Formula	System	Functional	Remark	Result
Co substituting for Al at the coincidence interface of CoAl(110) with Si-terminated 3C-SiC(111)	antisite coverage of 1 per 0.90 nm², lattice matching 8:11 (surface cells), θ = 12.4°, ε(SiC) = 3.1%, -3.3%	RPBE	the same calculation in r2SCAN missed its lab check; an idealized interface, with no sites tried inside the SiC; the host has moments that may be an artifact; the interface was relaxed in a higher electronic state; includes a transfer of charge that parted faces wouldn't have	negative of the Rice–Wang embrittling potency for an antisite atom on the SiC fracture surface 1.91 eV
Si substituting for Ti at the metastable form of the coincidence interface of C54 TiSi2(001) with N-terminated wurtzite AlN(000-1)	interfacial area of 0.79 nm² per antisite, 4:9 surface-cell matching, rotated 0.1°, strains of 2.5% and 1.9% applied to AlN, a the shortest and c the longest lattice axis	DFT (PBEsol)	the same calculation in r2SCAN missed its lab check; an idealized interface, with no sites tried inside the AlN; the clean interface may be only metastable; the conductor would break within itself first	negative of the Rice–Wang embrittling potency for an antisite atom on the TiSi2 fracture surface -0.42 eV